Computed values

| Crystal | Symmetry | Case | Functional | Remark | Result | expt. |
|---|---|---|---|---|---|---|
| tetragonal BiYO2Te | I4mm, #107 | ε_[100] = +2.4%, uniaxial | PBE+D3(BJ) | - | lowest optical phonon at the zone centre (negative if imaginary) 53.25 cm⁻¹ | - |
| tetragonal Bi2Se2Te | I-4m2, #119 | - | RPBE | - | formation energy -0.11 eV per atom | Bi2Se2Te (R-3m): formation enthalpy = -128 kJ/mol |
| cubic Mn2Ta2O7 | Fd-3m, #227 | - | PBEsol | not the ground state | density 7.273 g/cm³; mean distance to the nearest neighbour 2.027 Å; lattice constant a 10.22 Å; mean distance from the Mn site to its 2 nearest neighbours 2.212 Å | - |
| rhombohedral LaBiAl2O6 | R32, #155 | +0.75% equibiaxial strain in (0001) | PBE | - | lattice constant a 5.453 Å; lattice constant c 13.10 Å; density 7.354 g/cm³; mean distance to the nearest neighbour 2.036 Å; shortest distance from O to its first shell of neighbours 1.930 Å; longest distance from O to its first shell of neighbours 1.943 Å | - |
| GeSSe | - | 2D sheet | PBE | - | lattice constant a 3.535 Å; mean distance to the nearest neighbour 2.493 Å; height between the outermost atoms 2.908 Å; shortest distance from Ge to its first shell of neighbours 2.464 Å; longest distance from Ge to its first shell of neighbours 2.549 Å | - |
| orthorhombic RhIrO4 | Cmmm, #65 | +2% equibiaxial strain in (100) | r2SCAN | - | density of states within about 0.2 eV of the Fermi level 0.540 states/eV per atom | - |
| tetragonal PbAl2HfO6 | I-42m, #121 | pressure: 20 GPa | PET-MAD-S 1.6 (machine-learned potential) | - | volume 9.5 Å³ per atom | - |
| rock salt SnTe | - | ε_[110] = +2.4%, uniaxial | vdW-DF-cx | - | energy relative to the unstrained cell 2.213 meV/atom; uniaxial stress, positive in tension 1.016 GPa | - |